DFT results

Task: estimate the r2SCAN + one-dimensional multiphonon theory with HSE06 coupling result for C on O's site next to Sn on Hf's site in monoclinic HfO2 (P21/c) (on the O site with 3 Hf neighbours at a mean 2.08 Å, net spin 0 μB at charge +2 and 1 μB at charge +1, in a metastable form at charge +2) (remark: a lower electronic state was found; one charge is never the lowest (negative U); the host also self-traps holes; depends on where the coupling is taken; such values missed their lab check badly, and real capture can be far faster).
Answer: direct MPE hole capture cross section at room temperature (initial charge +1) 2.2e-21 cm²

Task: estimate the r2SCAN + one-dimensional multiphonon theory with HSE06 coupling result for a substitutional Fe impurity at the Ga site paired with a N vacancy defect (Fe_Ga–Vac_N) in wurtzite GaN (total spin moment of 4 μB in the 0 charge state and 3 μB in the -1 charge state) (remark: from an extrapolated curve; other routes probably dominate; such values missed their lab check badly, and real capture can be far faster).
Answer: direct MPE hole capture cross section at room temperature (initial charge -1) 2.3e-18 cm²

Q: What does r2SCAN + one-dimensional multiphonon theory with HSE06 coupling give for a substitutional Co impurity at the Si site (Co_Si) in 3C-SiC (F-43m) (total spin moment of 0 μB in the +1 charge state and 1 μB in the 0 charge state) (remark: from an extrapolated curve; other routes probably dominate; such values missed their lab check badly, and real capture can be far faster)?
A: The electron capture cross section by direct multiphonon emission at room temperature for the defect in charge state +1 is 8.9e-16 cm².